Simulation summary

[rev-vdW-DF2] Ti(CH3NCH2)(N(CH3)2) adsorbed on Si-terminated C54-TiSi2(111): net Bader charge of the adsorbate = -0.63 e, Δφ on adsorption at 1.36 nm² per adsorbate = -1.02 eV, harmonic ν_max of the adsorbate = 3007 cm^-1
[transition-state theory on ωB97M(2)//PBE0-D3(BJ) with Lindemann falloff] gas-phase reaction Al(CH3CH(CH3)O)(CH3)2 → Al(CH3)3 + CH3CHO (remark: the same calculation in ωB97M-V missed its lab check on main-group rates; the saddle lies below the separated products): log10 of the rate constant in s⁻¹ at 300 °C in 100 Pa of N2 = -2.4